| Compound | Space group | Case | Theory | Remark | Result |
|---|---|---|---|---|---|
| freestanding ZrO$_2$ membrane with (010) faces and 8 cation layers, derived from the centrosymmetric Pbcn polymorph | - | pristine surface, indexed using lattice parameters 5.0, 5.6 and 5.2 Å | one-shot HSE06 on r²SCAN+rVV10 orbitals and geometries | not checked against measurements; the Pbcn crystal isn't quite a minimum; it may have no barrier to the lower form; only metastable; the k-mesh can miss a band edge | electron affinity E$_{vac}$ − E$_C$ (bulk E$_C$, avg. of both faces) -0.42 eV |
| gallium nitride | - | point defect K$_{Ga}$, charge +1, spin 3/2, about Cs symmetry, nucleus: Ga with 4 N at 1.93 to 1.95 Å, 1.95 Å from the atom with the most spin, mean of 2 alike | r²SCAN on HSE06 geometries | a state with opposed spins is lower; the ground state is unsure; the isotropic part lacks core polarization; in a test radical the isotropic part was over 25% off the all-electron value | ⁶⁹Ga isotropic hyperfine coupling -29.3 MHz; Ga-69 dipolar hyperfine constant A$_{dip}$ (A∥ = A$_{iso}$ + 2A_dip) 0.56 MHz |
| dissociation of adsorbed CH$_3$CH$_2$CHC into adsorbed CH$_3$CHCHC and H on Si/Ti-terminated C54 TiSi$_2$(131) (a < b < c setting) | - | - | optB88-vdW//rev-vdW-DF2 | not checked against measurements | ΔE$_{rxn}$ (species adsorbed separately) 0.05 eV |
| La–Sc co-doped polar o-phase ZrO$_2$ (Pca2_1) with La on 3.12% and Sc on 3.12% of cation sites, compensated by vacancies on 1.56% of O sites | - | stress-free, one Zr$_{30}$LaScO$_{63}$ SQS, homogeneous ferroelectric reversal, oxygen shifting across the cation planes via the Pbcm phase | HSE06 on r²SCAN+rVV10 geometries | not checked against measurements | ferroelectric switching energy barrier 154.6 meV per formula unit |
| HfS$_2$(P-3m1):Br_S 1.04%, 3.1×10²⁰ cm⁻³ | - | layered bulk, neutral dopants in a periodic supercell, undoped r2SCAN+rVV10 lattice parameters, without SOC | LAK on r²SCAN+rVV10 geometries | not checked against measurements | host-core-aligned shift of the valence band maximum (VBM) with doping -0.025 eV; Bloch character retained by the valence band edge 99 %; fraction of the valence band edge state on bromine 0.4 %; shift of the conduction band minimum on doping, referenced to the host atomic cores -0.028 eV; spectral weight retained by the conduction band edge 82 %; fraction of the conduction band edge state on bromine 0.1 % |
| the reaction Ir(cyclo[CH2CH2CHCHCH2CHCHCH])* → Ir* + cyclo[CH2CH2CHCHCH2CHCHCH]* on Ir(100) | - | - | optB88-vdW//rev-vdW-DF2 | this method puts whole depositions too far uphill | ΔE$_{rxn}$ (species adsorbed separately) -0.14 eV |
| single Hf atom on free-standing monolayer 1H-TaS$_2$ with one S of the top layer substituted by O | - | adsorption site on approach from below | rev-vdW-DF2 | the same calculation in r2SCAN+rVV10 missed its lab check | z coordinate relative to the sheet's mid-plane -2.41 Å |
| dissociation of adsorbed SiCl$_4$ into adsorbed SiCl$_3$ and Cl on the Co-covered, Si-terminated CoSi$_2$(111) surface (5.4 Co nm⁻²) | - | cell cross-section 1.12 nm^2 | harmonic transition-state theory on rev-vdW-DF2 | this method missed its lab check on clean surfaces' barriers; the program warned about an electronic state; the saddle is mainly another motion than the bond's breaking; may be too fast, as any rise to the separated fragments isn't counted | log₁₀ of the forward rate constant k$_f$ (s⁻¹) at 200 °C 10.0; log₁₀ of the forward rate constant k$_f$ (s⁻¹) at 300 °C 10.5; log₁₀ of the forward rate constant k$_f$ (s⁻¹) at 400 °C 10.8; log10 of the fraction of gas-phase collisions with the surface that lead to reaction at 300 °C 0.0 |
| monoclinic HfO2 | P21/c | Sr on Hf's site next to a vacancy of O, charge +1, spin 1/2, on the O site with 3 Hf at a mean 2.08 Å, about C1 symmetry, nucleus: Hf with 7 O at 2.04 to 2.26 Å, 2.21 Å from the atom with the most spin | DD-PBE0 on HSE06 geometries | this charge is never the stable one | Voronoi atomic spin population ρ -0.008 electrons |
| copper dialuminide | I4/mcm | C16 structure, (110)[001] shear, all other stress components relaxed | r2SCAN | - | lowest phonon frequency on a small supercell's q-grid at shear strain γ = 17.5% (zone-center acoustic modes omitted, negative for an unstable mode) 2.70 THz; lowest phonon frequency on a small supercell's q-grid at shear strain γ = 22.8% (zone-center acoustic modes omitted, negative for an unstable mode) 0.69 THz |
| rutile germanium dioxide | - | (N$_{O}$–N$_{O}$) defect complex, charge +1, spin 1/2, about C1 symmetry, nucleus: O with 3 Ge at 1.85 to 1.93 Å, 2.43 Å from the atom with the most spin | r²SCAN on HSE06 geometries | this charge is never the stable one; in a test radical the isotropic part was over 25% off the all-electron value | ¹⁷O isotropic hyperfine coupling constant -10.7 MHz; ¹⁷O dipolar hyperfine coupling T (A∥ = a$_{iso}$ + 2T) -5.12 MHz |
| aluminum nitride | - | point defect Li$_{Al}$, charge 0, spin 1, about Cs symmetry, nucleus: Al with 4 N at 1.87 to 1.91 Å, 1.89 Å from the atom with the most spin, mean of 2 alike | DD-PBE0 on HSE06 geometries | - | quadrupole coupling constant C$_Q$(²⁷Al) 5.22 MHz; Voronoi atomic spin population ρ -0.003 electrons |
| amorphous In-Zn-O with In:Zn = 1:5 | - | O atom (bonded to 1 In and 3 Zn; 3.03 Å from the defect) at interstitial H (charge -1; as H on metal; nearest metals Zn at 1.7 Å, Zn at 1.7 Å, Zn at 1.9 Å, Zn at 3.1 Å and Zn at 3.2 Å) | r2SCAN | such values missed their lab check; a learned potential made the glass; usually not the lowest form at this charge | ¹⁷O QCC (C_Q) 1.73 MHz; asymmetry parameter η of the electric field gradient tensor 0.38 |
| amorphous 2:1:2 indium-gallium-zinc oxide | - | O atom (of a hydroxyl; neighbours Ga at 1.98 Å (which has 4 O), In at 2.24 Å (5 O), In at 2.31 Å (6 O); H at 1.031 Å; 1.03 Å from the defect) at interstitial H (charge +1; as a hydroxyl; nearest metals In at 2.6 Å, In at 2.7 Å, Ga at 2.7 Å, In at 2.8 Å and In at 3.0 Å) | HSE06 on r²SCAN geometries | such values missed their lab check; a learned potential made the glass; the sign means little, as η is near 1 | ¹⁷O QCC (C_Q) -3.02 MHz; asymmetry parameter η of the electric field gradient tensor 0.97 |
| gas-phase protolysis TaH3Cp2 + CH3OH → TaH2(CH3O)Cp2 + H2 | - | - | PW6B95-D3(BJ)//ωB97X-D3(BJ) | the same calculation in ωB97M-V missed its lab check on transition metals' reaction enthalpies | ΔH$_r$(T = 298 K) -21.9 kJ mol⁻¹ |
| borosilicate glass with four B to 15 Si (modelled as Si30B8O72) | - | reaction B-O + H2 → B-H + H-O of one molecule with one B-O bond, at one 1.37 Å bond picked for a low transition state, with the attacked B bonded to 3 O, and the leaving O to 1 B and 1 Si at an angle of 124° to the bond | r²SCAN on r²SCAN+rVV10 geometries | the same calculation in r2SCAN+rVV10 missed its lab check on reaction energies; the glass is a bond-switching model | overall reaction energy from the free gas molecule and guest-free glass to the product (negative if downhill) 0.75 eV |